DFT results

r2SCAN predicts that NiYCaO₄ [I4mm] has a mean local plus induced spin moment per Ni atom of 1 μB.
r2SCAN predicts that InAu₁₁Y [C2/m] has a C_abs/V of a small sphere in water (400–700 nm) of 24 μm²/μm³ and a C_abs/V of a small sphere in water (700–1350 nm) of 3.1 μm²/μm³.
r2SCAN+rVV10 gives Fr2AuOH [P21/m] an electron mass 9° off the a-axis of 0.32 mₑ, an electron mass parallel to the b-axis of 0.58 mₑ and a m_e* (9° from c*) of 1.6 mₑ.
r2SCAN predicts that Y3Pd20P6 [Fm-3m] has a partial DOS of Y 4d states at E_F per eV and Y atom of 0.50, a partial DOS of Pd 4d states at E_F per eV and Pd atom of 0.27 and a partial DOS of P 3p states at E_F per eV and P atom of 0.40.